compound; system; functional; remark; energy relative to AbC AcB stacking [meV per unit cell]; interlayer spacing between the facing atomic planes [Å]; electrostatic potential step (vacuum above minus below) [mV]
HfSSe on ZrS2 with the Se plane at the interface (Se-Hf-S upward), AbC CbA stacking; anion positions in capital letters, lowest plane first, strained to remove the lattice mismatch; r2SCAN+rVV10; not checked against measurements; 65.97; 3.648; 102.5